r2SCAN+rVV10 gives AcCu3 [Pnma] an energy of formation of -0.1 eV/atom. r2SCAN+rVV10 gives tetragonal LiBe2InTe4 [I-4] an energy of formation of -0.6 eV/atom. hybrid DFT (HSE06) gives LaVO4 [P21/c] an energy of formation of -3.1 eV/atom. hybrid DFT (HSE06) gives orthorhombic La3GaO6 [Cmc21] an energy of formation of -3.2 eV/atom. DFT (r2SCAN) predicts that orthorhombic LiInO2 [Pmm2] has an energy of formation of -1.9 eV/atom. DFT (r2SCAN) predicts that triclinic In4TeSe5 [P1] has an energy of formation of -0.6 eV/atom. DFT (r2SCAN) predicts that rhombohedral Sr4SnSe2S3 [R-3m] has an energy of formation of -2.0 eV/atom. DFT (r2SCAN) predicts that monoclinic NaLiMg2Zn4Ga2O10 [P21] has an energy of formation of -2.1 eV/atom. DFT (r2SCAN) predicts that hexagonal BaPd [P63/mmc] has an energy of formation of -0.6 eV/atom. r2SCAN+rVV10 predicts that monoclinic BaSr3In2O6Cl2 [Pm] has an energy of formation of -2.5 eV/atom. r2SCAN+rVV10 gives tetragonal Sr2CoBON [P4/nmm] an energy of formation of -1.5 eV/atom. DFT (r2SCAN) gives tetragonal Pm5Si3 [I4/mcm] an energy of formation of -0.7 eV/atom. DFT (r2SCAN) predicts that orthorhombic Ta2FeGe6 [Immm] has an energy of formation of 0.0 eV/atom. DFT (r2SCAN) predicts that hexagonal Pr4Th3Ni3 [P63mc] has an energy of formation of -0.2 eV/atom. r2SCAN+rVV10 predicts that hexagonal CsLaO2 [P63/mmc] has an energy of formation of -2.9 eV/atom. DFT (r2SCAN) predicts that AlV4S8 [R3m] has an energy of formation of -1.2 eV/atom. DFT (r2SCAN) gives trigonal CaGaAlSi [P-3m1] an energy of formation of -0.4 eV/atom. DFT (r2SCAN) gives monoclinic Ta4W4CuCd [C2/m] an energy of formation of 0.0 eV/atom. r2SCAN+rVV10 gives cubic RhPdZnIn [F-43m] an energy of formation of -0.5 eV/atom. DFT (r2SCAN) gives Mg2Pt5 [Ibam] an energy of formation of -0.5 eV/atom. DFT (r2SCAN) predicts that monoclinic Na2Lu4Si8PN17 [Cm] has an energy of formation of -1.4 eV/atom. DFT (r2SCAN) predicts that Ca3AgSi3 [Imm2] has an energy of formation of -0.5 eV/atom. DFT (r2SCAN) gives cubic ScCu4Au [F-43m] an energy of formation of -0.3 eV/atom. r2SCAN+rVV10 predicts that trigonal Ti3O [P-31c] has an energy of formation of -1.6 eV/atom. DFT (r2SCAN) gives orthorhombic Y3IrO [Cmcm] an energy of formation of -1.7 eV/atom. DFT (r2SCAN) predicts that hexagonal GeNb2MoS6 [P6322] has an energy of formation of -1.0 eV/atom. DFT (r2SCAN) gives trigonal In6Zr9N13 [P-3m1] an energy of formation of -1.3 eV/atom. r2SCAN+rVV10 gives monoclinic Li8NiMn3O12 [P2] an energy of formation of -2.2 eV/atom. DFT (r2SCAN) predicts that cubic BaPbSe2 [Fd-3m] has an energy of formation of -1.5 eV/atom. DFT (PBEsol) gives tetragonal ScRe4Si2 [P42/mnm] an energy of formation of -0.5 eV/atom. DFT (r2SCAN) predicts that Al3NbO4(PO4)2 [P2/c] has an energy of formation of -2.9 eV/atom. r2SCAN+rVV10 predicts that orthorhombic AgS2 [Pbcm] has an energy of formation of 0.0 eV/atom.